First-principles data

Compound  Case  Functional  Remark  Initial-state In 1s binding-energy shift (relative to its element's mean in the defect-free film) [eV]  Initial-state In 1s binding-energy shift (relative to the same atom without the defect) [eV]
amorphous InGaZnO4 (cooled at 3 K/ps)  In atom (bonded to 5 O; 3.28 Å from the defect) at an O vacancy (charge +2; the missing O was bonded to 1 Ga and 2 Zn; nearest metals Ga at 2.0 Å, Zn at 2.1 Å, Zn at 2.7 Å, Ga at 3.1 Å and Ga at 3.1 Å)  DFT-r2SCAN  not checked against measurements; a learned potential made the glass; the structure isn't a minimum in HSE06; includes a lasting rearrangement of the glass; without the cell's charged background, about 0.2 eV higher per unit of positive charge; with the core hole its sign may differ  0.18  0.15